With RPBE on rescaled PBEsol geometries, we obtain for an open-type step running in the [11-2] direction on the (111) facet with titanium termination of cubic titanium(III) nitride (TiN) [Fm-3m] (unreconstructed single-layer step, (153) vicinal, 4.5 Å terraces, lowest-energy PBEsol edge termination at midway chemical potentials, least-coordinated atom Ti with 3 neighbours, 1 excess N per period relative to bulk and terraces) (remark: such dipoles came out smaller than the few measured ones) a step dipole moment per period (positive if it lowers the work function) of 1.013 D.